- SiH3(NMe2) adsorbed on hydroxylated rutile SnO2(110), with 4.7 terminal OH and 4.7 bridging OH per nm², undissociated, 0.78 molecules/nm²: RPBE-D3//r²SCAN+rVV10 (remark: not checked against measurements; depends on the slab's thickness) adsorption energy, defined as E(adsorbate/surface) − E(surface) − E(free adsorbate) -0.57 eV
- gas-phase dissociative ionization e⁻ + Me2C=CH2 → CH3CCH2⁺ + CH3 + 2 e⁻, parent molecule: isobutene: ωB97M-V//ωB97X-D3(BJ) thermodynamic energy threshold E_thr at 0 K 11.57 eV
- bare RuAl(110), C atom (in CO; bonded to O, and to 2 Ru and Al of the surface) of reacted Cr(CO)6 (split into C5CrO5 (on Al and Ru) and CO (on Al and Ru)), coverage 1.00 per nm²: r²SCAN ΔSCF on r²SCAN+rVV10 geometries (remark: not checked against measurements; other products may be lower) C 1s core-electron binding energy shift (ΔCEBE) from the C with bonded neighbours O and Cr in Cr(CO)6 vapour, once the pre-adsorption work function is added to the surface value -3.36 eV, initial-state part of the C 1s shift (relative to C bonded to O and Cr in gaseous Cr(CO)6, after adding the adsorbate-free surface's work function) -0.46 eV, final-state (screening) part of the C 1s shift (relative to C bonded to O and Cr in gaseous Cr(CO)6, after adding the adsorbate-free surface's work function) -2.90 eV
- Si(100)(2×1)-F, one F atop each dimer atom, etch step (*Si)2(*SiF)Si• + CHF3(g) → (*Si)2(*SiF)SiF + CHF2(g) (the dangling bond taking F from CHF3), 1.18 nm² surface cell: r²SCAN+rVV10 zero-point vibrational energy correction to the adsorption energy before reaction 0.02 eV, zero-point contribution to the reaction energy with reactants and products both at infinite separation -0.09 eV
- the reaction CH3CH* → CH2CH* + H* on Si-terminated IrSi(011) (axes b < a < c): harmonic transition-state theory on RPBE//rev-vdW-DF2 decadic logarithm of the forward rate coefficient in s⁻¹ at 200 °C 2.6, decadic logarithm of the forward rate coefficient in s⁻¹ at 300 °C 4.4, decadic logarithm of the forward rate coefficient in s⁻¹ at 400 °C 5.7, log10 of the reverse rate coefficient in s⁻¹ per surface site at 300 °C, for unit coverages of the reacting species 5.6
- gaseous PH2(OSiMe3): PBE0-D3(BJ) d(P-H), centre to ligand 1.431 Å, d(P-O), centre to ligand 1.630 Å, intrinsic atomic orbital charge on the central P 0.50 e, central-atom P charge from Bader charge analysis 1.83 e
- gaseous MoCl3(NCMe), name: (acetonitrile)trichloromolybdenum: ωB97X-D3(BJ) Hirshfeld charge of the molybdenum atom 0.54 e, lowest net atomic charge on Cl from Hirshfeld population analysis -0.27 e, most positive Hirshfeld charge on a single Cl atom -0.25 e, Hirshfeld charge on the acetonitrile ligand 0.22 e, Hirshfeld spin on Mo 2.50, spin population (Hirshfeld) of each chlorine atom 0.13
- the gas-phase reaction HfCpCl3 + Si(OCH3)(OSiH3)3 → Hf(OSi(OSiH3)3)Cl3 + cyclo[CH(CH3)CHCHCHCH], second reactant: a molecular model of a methoxy group; surface modeled: silica: r²SCAN-D4//ωB97X-D3(BJ) (remark: not checked against measurements; another of the model's groups binds in the highest saddle, which may lie too low) activation enthalpy ΔH‡ at 298 K for the singlet pathway from isolated reactants 216.9 kJ/mol
- molybdenum disilicide (MoSi2) (I4/mmm), point defect In_Mo: DFT (r2SCAN) (remark: not checked against measurements; may not be converged with the cell's size) formation energy relative to the most stable In site in the extreme Mo-rich limit, where a native defect has zero formation energy 6.98 eV, formation energy relative to the most stable In site in the extreme Si-rich limit, where a native defect has zero formation energy 0.00 eV, relative formation energy of In (most stable site = 0) at chemical potentials midway between the two limits 2.56 eV
- SiH3CH3(a) → SiH2CH3(a) + H(a) on NiSi(111)-Ni/Si: r²SCAN+rVV10//rev-vdW-DF2 (remark: not checked against measurements) reaction energy relative to isolated adsorbed species, without coadsorbate interactions -1.39 eV
- reaction Ta((CH3)3CN)(N(CH3)2)2(NH)* → Ta((CH3)3CN)(HN(CH3)2)(N(CH3)2)N* on N-terminated ε-TaN(10-11): harmonic transition-state theory on rev-vdW-DF2 (remark: this method missed its lab check on barriers) decadic logarithm of the forward rate coefficient in s⁻¹ at 200 °C 2.9, decadic logarithm of the forward rate coefficient in s⁻¹ at 300 °C 4.7, decadic logarithm of the forward rate coefficient in s⁻¹ at 400 °C 6.0, log10(k_rev/s⁻¹) at 300 °C 4.7
- (0001) face of beta-Si3N4 bearing 6.0 NH2 and 6.0 NH species per square nanometre, C atom (in C13H17HfO; bonded to 3 C and Hf; one of 2 alike) of the adsorbed product of the step N-H* + Hf(MeCp)2Me(OMe) → N-Hf(MeCp)2(OMe)* + CH4, 0.67 nm⁻² coverage: r²SCAN ΔSCF on r²SCAN+rVV10 geometries (remark: not checked against measurements; the product may have lower forms) core-level C 1s binding-energy shift (relative to C bonded to 3 C and Hf in gaseous Hf(MeCp)2Me(OMe)) -0.90 eV, initial-state part of the C 1s shift (relative to C bonded to 3 C and Hf in gaseous Hf(MeCp)2Me(OMe)) -0.08 eV, final-state (screening) part of the C 1s shift (relative to C bonded to 3 C and Hf in gaseous Hf(MeCp)2Me(OMe)) -0.82 eV
- the reaction Cu(CH3C(O)CHC(CH2)O)(P(CH3)3)* → Cu(P(CH3)3)* + CH3C(O)CHC(CH2)O* on Cu(111): r²SCAN+rVV10//rev-vdW-DF2 (remark: this method puts whole depositions too far uphill) reaction energy relative to isolated adsorbed species, without coadsorbate interactions 0.40 eV
- gaseous OsS3, name: osmium trisulfide: ωB97M-V//ωB97X-D3(BJ) S 3p component of the MO hosting the attached electron after geometry relaxation of the anion 56 %, Os 5d component of the MO hosting the attached electron after geometry relaxation of the anion 43 %, RMS radius of the excess-electron orbital in the relaxed anion 2.0 Å
- h-BN-like bulk Al0.67Sc0.33N (layers kept flat) with 4.17% cation-site Mg and 4.17% anion-site O substitution, zero pressure, one Al30Sc16Mg2N46O2 SQS: DFT (r2SCAN) (remark: not checked against measurements) total energy relative to the wurtzite structure 73.9 meV per formula unit
- surface reaction HCOO_ads → CO2_ads + H_ads on single-crystal W(110): harmonic transition-state theory on rev-vdW-DF2 (remark: this method missed its lab check on barriers) decadic logarithm of the forward rate coefficient in s⁻¹ at 200 °C 8.1, decadic logarithm of the forward rate coefficient in s⁻¹ at 300 °C 9.1, decadic logarithm of the forward rate coefficient in s⁻¹ at 400 °C 9.8, log10 of the reverse rate coefficient in s⁻¹ per surface site at 300 °C, for unit coverages of the reacting species 6.2